Simulation summary

[r²SCAN on r²SCAN+rVV10 geometries] (0001) surface of β-Si3N4 with NH2 and NH coverages of 6.0 and 6.0 nm⁻², Si atom (in Cl4H3N2Si2; bonded to N, Cl and Si, and to N of the surface) of the adsorbed product of the step N-Si(SiCl3)Cl2* + N2H4 → N-Si(SiCl3)Cl(NHNH2)* + HCl (earlier: Si2Cl6 binds at N-H and loses Cl as HCl; SiCl3 = trichlorosilyl), coverage 0.67 per nm² (remark: the product may have lower forms): ground-state Bader charge of Si = 2.72 e, atoms-in-molecules (AIM) charge on Si with the core vacancy present and its charge counted = 1.81 e, ΔN_Bader of the adsorbate (core-hole state minus ground state, overestimates charge transfer) = 0.34
[r²SCAN on r²SCAN+rVV10 geometries] amorphous SiO2 with a surface fluorine density of 4.1 nm⁻², surface Si atom (bonded to 3 O, and to O of the adsorbate; 3.3 Å below the adsorbate-free surface's top heavy atom) beside adsorbed atomic O, coverage 0.69 per nm² (remark: one small patch, and a learned potential made the glass; the surface is metastable, as it has a lower form; a bond of the surface opens): ground-state Bader charge of Si = 3.22 e, atoms-in-molecules (AIM) charge on Si with the core vacancy present and its charge counted = 3.46 e